Simulation summary

compound & symmetry & method & result \\
\hline
monoclinic SrLaFeSnO$_{6}$ & Pc & r2SCAN+U & shear modulus G 81 GPa; elastic modulus (E) 209 GPa \\
monoclinic aluminum orthoniobate & C2/m & G0W0 from r2SCAN (with r2SCAN's spin-orbit coupling added) & theoretical minimum direct band gap (G0W0+SOC) 6.28 eV; theoretical ΔE$_{g}$ (direct minus fundamental, SOC-corrected G0W0) 0.22 eV \\